- MoAsO4 (Cc, #9): r2SCAN+U (remark: the magnetic order is undecided) magnetic moment per atom 0.17 μ_B/atom
- PbAu2O5 (C2/c, #15): r2SCAN+rVV10 magnetic moment per atom 0.00 μ_B/atom
- Ti3Cr3GaGe2 (Pnma, #62): r²SCAN magnetic moment per atom 0.00 μ_B/atom
- D03 FeCo3: r²SCAN magnetic moment per atom 2.14 μ_B/atom